monoclinic Ca2HgO2Br2 (C2/m)
functional: MACE-MPA-0+D3(BJ) (machine-learned potential)
incompressibility: 49 GPa

MgTiP2O8 (C2/m)
functional: PBEsol
remark: doubtful
directional harmonic mean hole mass ⟨1/mh*⟩⁻¹: 2.384 m_0

monoclinic C6H12N2S4Sn (C2/c)
functional: r²SCAN+rVV10
formation energy per atom: -0.16 eV atom⁻¹

monoclinic PtCo2NiGe4 (Pm)
functional: PBEsol
unit cell dimension a: 5.298 Å
b-axis length: 3.467 Å
unit-cell edge length c: 5.975 Å
density ρ: 10.02 g/cm3
mean nearest-neighbour distance: 2.362 Å
conventional unit cell angle β: 90.20 deg

tetragonal Pb2SnTiO6 (P4mm)
functional: PBEsol
incompressibility: 122 GPa

MnSn2 (I4/mcm), +0.8% uniaxial strain along [001]
functional: SevenNet-l3i5 (machine-learned potential)
strain-induced change in total energy: 0.429 meV per atom
σ (uniaxial, tension positive): 0.832 GPa

monoclinic Cd3SbBr3 (Pm)
functional: BLYP
incompressibility: 12 GPa

trigonal Cs2LiCrH6 (P-3m1), spins ferromagnetic
functional: PBEsol
formation energy per atom: -0.24 eV atom⁻¹

Te (P3121), +5.4% shear strain between [11-20] and [1-100]
functional: PBEsol
strain-induced change in total energy: 5.922 meV per atom
shear stress component: 1.090 GPa

Ba3SrPd4Te4 (C2), -0.75% biaxial strain in the (010) plane
functional: MACE-MPA-0 (machine-learned potential)
cell volume per atom: 29.7 Å^3/atom

α-O, -4.5% biaxial strain in the (100) plane
functional: MN15-L
maximum atom-resolved spin moment: 0.840 μB

monoclinic C28H22O2S4 (P21/c)
functional: r²SCAN+D3(BJ)
frequency of the lowest Γ-point optical mode (negative values denote imaginary frequencies): 18.85 cm⁻¹

orthorhombic Hf3SiC (Cmcm), -2.4% biaxial strain in the (001) plane, other dimensions held
functional: BLYP
DOS near EF (about ±0.2 eV): 0.542 states/eV per atom

trigonal CsCdCoH6 (P312), at 3 GPa
functional: HSE06
cell volume per atom: 12.8 Å^3/atom

monoclinic Sc4FeSeS2 (P2/m)
functional: SevenNet-l3i5 (machine-learned potential)
incompressibility: 79 GPa

Al2SbBi (P-4m2)
functional: LDA
formation energy per atom: -0.05 eV atom⁻¹

L12 NbCo3, +1.6% uniaxial strain along [001]
functional: SCAN
DOS near EF (about ±0.2 eV): 0.704 states/eV per atom
mean Fermi velocity ⟨vF⟩: 3.015 10⁵ m/s

hexagonal NaLiB2C2 (P-6m2), +2% uniaxial strain along [0001]
functional: CHGNet 0.3.0 (machine-learned potential)
strain-induced change in total energy: 1.124 meV per atom
σ (uniaxial, tension positive): 2.324 GPa

triclinic NbV3O10 (P1), at 6 GPa
functional: r²SCAN
maximum distance from V to its first-shell neighbors: 2.064 Å
dilatation ΔV/V: -6.476 %

orthorhombic ZrRhPdCu (Pmmm)
functional: TPSS
formation energy per atom: -0.63 eV atom⁻¹

kiddcreekite Cu6SnWS8
functional: MACE-MPA-0 (machine-learned potential)
formation energy per atom: -0.40 eV atom⁻¹

monoclinic In5AlNAs5 (Cm)
functional: PET-OMat-S (machine-learned potential)
cell volume per atom: 25.8 Å^3/atom

FeGaIn (Pmmm), spins alternating (010) planes
functional: PBEsol
DOS near EF (about ±0.4 eV): 0.754 states/eV per atom
maximum atom-resolved spin moment: 0.761 μB
energy relative to the ferromagnetically initialized state: -2.74 meV per Fe atom

FePt2Ag (P4/mmm)
functional: PBEsol
incompressibility: 203 GPa